Calculated properties

crystal	system	theory	remark	infrared intensity I⊥ (per cell, field perpendicular to the surface plane) [km/mol]
Q³ α-cristobalite SiO₂(101) surface (4.9 SiOH nm⁻²)	band of the rock of CH3 bonded to N (the 2nd highest in wavenumber of 3 such; one mode per cell) at the reacting site after the step O-Hf(C5H5)(NMe2)2* → O-HfH(C5H5)(NMe2)* + MeN=CH2 (earlier: HfCp(NMe2)3 binds at O-H and loses NMe2 as HNMe2), 1.6 nm² cell	rev-vdW-DF2	not checked against measurements; the product may have lower forms	0.0